compound & symmetry & system & theory & result \\
\hline
PtNiSi$_{2}$ & Cc & - & PBEsol & density of states within about 0.4 eV of the Fermi level 0.274 states/eV per atom \\
Li$_{4}$CaMgSi$_{2}$ & R3m & biaxially strained by -1% in the (0001) plane & PET-OMat-S (machine-learned potential) & volume 18.8 Å³/atom \\
Sr$_{2}$ZrSnO$_{6}$ & I4/m & biaxially strained by +0.75% in the (001) plane & PBEsol & volume 13.7 Å³/atom \\
CrSiTe$_{3}$ & - & isolated sheet, in-plane ε$_{xx}$ = ε$_{yy}$ = +3% & PET-OMat-S (machine-learned potential) & energy relative to the unstrained cell 14.73 meV/atom; mean in-plane stress, positive in tension 1.849 N/m \\